DFT results

PBEsol on r2SCAN geometries gives diffusion of interstitial germanium in cubic zirconium nitride (ZrN) (space group Fm-3m, cubic) (remark: not checked against measurements) a 3D migration barrier of 3.12 eV and a transition-state solution energy of Ge, highest saddle, vs. elemental bulk Ge of 11.31 eV.
r2SCAN predicts that diffusion of the interstitial C along the coincidence interface of tetragonal WSi2(110) with Ta-terminated WC-type TaN(0001) (4:9 coincidence cell, rotation angle 0.2°, TaN strained by 3.1% and 2.3%) (remark: this method missed its lab check; an idealized interface) has a diffusion barrier along [-111] of 2.10 eV, an in-plane hopping barrier perpendicular to [-111] of 2.31 eV, a minimum migration barrier over directions, relative to the bulk value of 1.21 eV and a migration barrier in the easiest direction minus the bulk's, plus the segregation energy of -3.26 eV.
r2SCAN predicts that diffusion of interstitial rhodium in hexagonal hafnium diboride (HfB$_2$) (space group P6/mmm, hexagonal) (remark: not checked against measurements) has a barrier to migration parallel to the (001) plane of 3.02 eV, an upper bound on the migration barrier for three-dimensional diffusion of 3.64 eV, an energy cost of the true interstitial over the most stable form, where it replaces a host atom on its site of 2.68 eV and a diffusion barrier between interstitial sites, excluding paths that rest on a host atom's site of 0.33 eV.
PBEsol on r2SCAN geometries predicts that aluminum vacancy diffusion in cubic aluminum (Al) (space group Fm-3m, cubic) (diffusion of the material's own atoms) (remark: not checked against measurements) has a 3D migration barrier of 0.64 eV.
PBEsol on r2SCAN geometries gives diffusion of interstitial sodium in orthorhombic molybdenum mononitride (MoN) (space group Pnma, orthorhombic) (axes b < c < a) (remark: not checked against measurements; the perfect host can distort, which makes this less sure) a diffusion barrier along [010] of 2.08 eV, a 3D migration barrier of 2.25 eV, a transition-state solution energy of Na, highest saddle, vs. elemental bulk Na of 10.46 eV, an energy cost of the true interstitial over the most stable form, where it replaces a host atom on its site of 0.75 eV and a diffusion barrier between interstitial sites, excluding paths that rest on a host atom's site of 1.33 eV.
PBEsol gives diffusion of the pair of substitutional W and a vacancy on Si sites along the (110) twin boundary in MnP-type NiSi (remark: not checked against measurements; a path might leave an antisite behind; may depend on the cell's width) a diffusion barrier along [001] of 1.59 eV, a diffusion barrier along [1-10] of 1.59 eV, a minimum migration barrier over directions, relative to the bulk value of 0.21 eV and a migration barrier in the easiest direction minus the bulk's, plus the segregation energy of -1.59 eV.
PBEsol on r2SCAN geometries gives K migration by the vacancy mechanism in Au (space group Fm-3m) (on Au's site, paired with a vacancy of Au) (remark: not checked against measurements) a 3D migration barrier of 0.59 eV, a highest saddle-point energy for solute jumps, relative to the most stable solute–vacancy pair of 0.59 eV and a binding energy of the solute–vacancy pair (positive values mean binding) of 0.37 eV.
RPBE on r2SCAN geometries predicts that vacancy-mediated magnesium diffusion in hexagonal hafnium (Hf) (space group P6$_3$/mmc, hexagonal) (substitutional on the Hf site, paired with V_Hf) (remark: not checked against measurements) has a barrier to migration parallel to the (001) plane of 0.93 eV, an upper bound on the migration barrier for three-dimensional diffusion of 1.04 eV, a highest saddle-point energy for solute jumps, relative to the most stable solute–vacancy pair of 0.84 eV and a binding energy of the solute–vacancy pair (positive values mean binding) of 0.02 eV.
r2SCAN gives diffusion of interstitial silver in orthorhombic disilicon dinitride oxide (Si$_2$N$_2$O) (space group Cmc2$_1$, orthorhombic) (path: the lowest for long-range travel along one line, charge +1) (remark: not checked against measurements) an activation barrier for hopping of 0.67 eV, a migration volume (positive if pressure raises the barrier) of 5.5 Å^3, a dE_m/dε for in-plane biaxial strain, (001) plane (ε > 0 in tension) of -86 meV/% and a strain derivative of the migration barrier for uniaxial stress along [100] (tensile strain positive) of 7 meV/%.
optB86b-vdW on r2SCAN geometries predicts that vacancy-mediated nickel diffusion in tetragonal Ti$_2$CN (space group I4$_1$/amd, tetragonal) (ordered compound, not a random alloy, X_Ti–V_Ti pair (X = migrating atom)) (remark: not checked against measurements; activation energies built on it missed their lab check) has a diffusion barrier along [010] of 3.34 eV, an upper bound on the migration barrier for three-dimensional diffusion of 3.34 eV and a highest saddle-point energy for solute jumps, relative to the most stable solute–vacancy pair of 1.11 eV.
r2SCAN predicts that diffusion of the interstitial F along the coincidence interface of RuAl(110) with Ti-terminated TiN(111) (13:21 coincidence cell, rotation angle 11.3°, TiN strained by 1.7% and -1.2%) (remark: this method missed its lab check; an idealized interface) has a diffusion barrier along [001] of 1.72 eV, a diffusion barrier along [1-10] of 1.97 eV, a minimum migration barrier over directions, relative to the bulk value of 1.60 eV and a migration barrier in the easiest direction minus the bulk's, plus the segregation energy of -1.57 eV.
PBEsol predicts that boundary diffusion of the substitutional-Cu/Ni-site-vacancy pair along the Σ3 (111) symmetric tilt boundary with [1-10] tilt axis in CsCl-type NiAl (remark: not checked against measurements; a lower path may exist) has a diffusion barrier along [1-10] of 2.46 eV, a diffusion barrier along [11-2] of 2.46 eV, a minimum migration barrier over directions, relative to the bulk value of -0.21 eV and a migration barrier in the easiest direction minus the bulk's, plus the segregation energy of -0.62 eV.